Formula & Space group & Case & Functional & Remark & Result & experiment \\
\hline
CdI2-type tin(IV) selenide & - & uniaxial strain ε = -0.75% along [1-100] & PBE+D3(BJ) & without LO-TO splitting & highest phonon wavenumber at q = 0 (without LO–TO splitting) 242 cm^-1 & - \\
geikielite (magnesium metatitanate) & - & uniaxial strain ε = -3% along [11-20] & DFT-PBEsol & doubtful: the k-points may have missed a band edge, or a crossing of bands & electron effective mass 3.42 m0 & - \\
trigonal InAlPSb & P3m1, No. 156 & - & PET-OMat-S (machine-learned potential) & - & atomic volume 28 Å³ per atom & - \\
monoclinic SnGeO2 & P2_1/m, No. 11 & - & rev-vdW-DF2 & - & atomic volume 18 Å³ per atom & - \\
hexagonal tantalum mononitride (TaN) & P6_3/mmc, No. 194 & - & DFT (LDA) & - & formation energy from the elements -1.3 eV per atom & TaN (hexagonal): formation enthalpy = -251 kJ/mol (298 K) \\
monoclinic ScB3O6 & C2, No. 5 & - & DFT-PBE & - & bulk modulus K 85 GPa & - \\
orthorhombic Fe2PtNi & Cmmm, No. 65 & +3% biaxial strain parallel to (010) & DFT (LDA) & doubtful & E_strained − E_unstrained 22.09 meV atom⁻¹ & - \\
cubic WNi2Al & Fm-3m, No. 225 & - & DFT-PBEsol & - & a-axis length 5.849 Å; D_calc 10.89 g/cm^3; nearest-neighbor distance averaged over all atoms 2.533 Å; distance from tungsten to the closest atom in its first coordination shell 2.533 Å; longest W bond length in the first coordination shell 2.533 Å & - \\
Co3PtSiGe & Pm & - & DFT (LDA) & - & density of states N(E) averaged over approximately EF ± 0.4 eV 0.939 states/eV per atom; electron spin polarization in an energy window around EF -20.14 %; largest on-site spin moment 0.589 Bohr magnetons & - \\
monoclinic CdHg5Te6 & C2, No. 5 & - & PET-OMat-S (machine-learned potential) & - & shear modulus (VRH average) 9.60 GPa; E_Hill 23.56 GPa & - \\
tetragonal LiH2N & - & - & PBE0@PBE & - & calculated E_gap 5.6 eV & - \\
trigonal MgSnO2 & P3m1, No. 156 & using the MgZnO2 cell parameters & DFT-PBEsol & - & density of states N(E) averaged over approximately EF ± 0.4 eV 0.173 states/eV per atom & - \\
monoclinic BaSrGa4Te8 & C2, No. 5 & uniaxial strain ε = +0.75% along [001] & HSE06@PBE & - & calculated lowest direct band-gap energy E_dir 1.261 eV & - \\
Rb3Cl2Br & P-6m2 & - & PBE+D3 & doubtful & harmonic mean of the directional hole effective masses 2.734 m0 & - \\
WSSe & - & two-dimensional structure, in-plane εxx = εyy = +3.2% & DFT-PBE & doubtful & electron affinity (EA) 3.9 eV & - \\
wurtzite ZnO & P63mc & +1.6% uniaxial strain along [1-100], other dimensions held & DFT-PBE & - & lowest Γ-point phonon frequency excluding acoustic modes (imaginary reported as negative) 92.10 cm^-1 & - \\
NiAs-type titanium monoantimonide & - & uniaxial strain ε = +2% along [0001] & DFT-PBEsol & - & density of states N(E) averaged over approximately EF ± 0.2 eV 0.946 states/eV per atom; average Fermi velocity 2.525 10⁵ m/s; E_strained − E_unstrained 1.653 meV atom⁻¹; applied uniaxial stress (σ > 0 for tension) 1.328 GPa & - \\
WReS2Se2 & P3m1 & - & DFT (LDA) & doubtful: it includes the strain energy of another functional's geometry & formation energy from the elements -0.6 eV per atom & - \\
orthorhombic Co2Pd & Immm, No. 71 & +1.5% biaxial strain parallel to (001) & DFT-PBE & - & density of states N(E) averaged over approximately EF ± 0.2 eV 1.145 states/eV per atom; average Fermi velocity 2.846 10⁵ m/s; electron spin polarization in an energy window around EF -76.57 %; largest on-site spin moment 1.787 Bohr magnetons & - \\
orthorhombic Co3PdB2 & Fmm2, No. 42 & uniaxial strain ε = -1.5% along [001] & DFT-PBEsol & - & density of states N(E) averaged over approximately EF ± 0.2 eV 1.153 states/eV per atom; electron spin polarization in an energy window around EF -56.23 %; largest on-site spin moment 0.917 Bohr magnetons; E_strained − E_unstrained 1.678 meV atom⁻¹; applied uniaxial stress (σ > 0 for tension) -4.055 GPa & - \\
cubic perovskite SrNbO3 & Pm-3m & - & DFT-PBE & - & calculated E_gap 0.0 eV & - \\
Ni3Au & Pm-3m & - & WC & - & density of states N(E) averaged over approximately EF ± 0.2 eV 1.701 states/eV per atom; average Fermi velocity 2.164 10⁵ m/s; electron spin polarization in an energy window around EF -78.19 %; largest on-site spin moment 0.529 Bohr magnetons & - \\
hexagonal NiCd & P-6m2, No. 187 & - & DFT (LDA) & doubtful & D_calc 9.919 g/cm^3; nearest-neighbor distance averaged over all atoms 2.650 Å; ⟨dNN⟩ (Cd site, 12-fold coordination) 2.730 Å & - \\
Mg2Cd & Cmcm & +0.8% uniaxial strain along [010] & MACE-MPA-0 (machine-learned potential) & - & atomic volume 22 Å³ per atom & - \\